{"formula": "Sr/Ge co-doped zinc-blende GaN (12.5% Sr and 12.5% Ge, as fractions of cation sites)", "case": "zero stress, one Ga₃₆Sr₆Ge₆N₄₈ special quasirandom structure (SQS)", "xc": "r²SCAN+rVV10", "CN_eff(Ga)": 3.9, "mean bond length at Ga sites [Å]": 1.957, "CN_eff(Ge)": 3.9, "mean bond length at Ge sites [Å]": 1.884, "CN_eff(Sr)": 4.0, "mean bond length at Sr sites [Å]": 2.374}
{"formula": "Ca/Zr co-substituted GaN in the layered hexagonal phase, kept flat, with cation-site fractions of 16.7% and 16.7%, respectively", "case": "wz (0001) in-plane lattice, ε_∥ = -2%, 1 SQS, Ga₃₂Ca₈Zr₈N₄₈", "xc": "r²SCAN+rVV10", "CN_eff(Ga)": 3.2, "mean bond length at Ga sites [Å]": 1.862, "CN_eff(Ca)": 4.0, "mean bond length at Ca sites [Å]": 2.242, "CN_eff(Zr)": 4.2, "mean bond length at Zr sites [Å]": 2.070}
{"formula": "Be/Ti co-substituted GaN in the layered hexagonal phase, kept flat, with cation-site fractions of 8.33% and 8.33%, respectively", "case": "zero stress, one Ga₄₀Be₄Ti₄N₄₈ special quasirandom structure (SQS)", "xc": "r²SCAN+rVV10", "CN_eff(Ga)": 3.5, "mean bond length at Ga sites [Å]": 1.936, "CN_eff(Be)": 3.0, "mean bond length at Be sites [Å]": 1.740, "CN_eff(Ti)": 4.0, "mean bond length at Ti sites [Å]": 1.937}
{"formula": "iron-doped zinc blende GaN, 8.33 at.% on the cation sublattice", "case": "zero stress, one Ga₄₄Fe₄N₄₈ special quasirandom structure (SQS)", "xc": "r²SCAN+rVV10", "remark": "an electronic state is unsure", "CN_eff(Ga)": 4.0, "mean bond length at Ga sites [Å]": 1.944, "CN_eff(Fe)": 4.0, "mean bond length at Fe sites [Å]": 1.963, "CN_eff(N)": 4.0, "mean bond length at N sites [Å]": 1.946}
{"formula": "Be and Hf co-doped wurtzite GaN (4.17% and 4.17% of cation sites, respectively)", "case": "zero stress, one Ga₄₄Be₂Hf₂N₄₈ special quasirandom structure (SQS)", "xc": "r²SCAN+rVV10", "CN_eff(Ga)": 4.0, "mean bond length at Ga sites [Å]": 1.945, "CN_eff(Be)": 4.0, "mean bond length at Be sites [Å]": 1.822, "CN_eff(Hf)": 4.0, "mean bond length at Hf sites [Å]": 2.034}
{"formula": "Zn/Sn co-doped zinc-blende GaN (25% Zn and 25% Sn, as fractions of cation sites)", "case": "zero stress, one Ga₂₄Zn₁₂Sn₁₂N₄₈ special quasirandom structure (SQS)", "xc": "r²SCAN+rVV10", "CN_eff(Ga)": 3.9, "mean bond length at Ga sites [Å]": 1.953, "CN_eff(Sn)": 4.0, "mean bond length at Sn sites [Å]": 2.060, "CN_eff(Zn)": 3.9, "mean bond length at Zn sites [Å]": 2.029}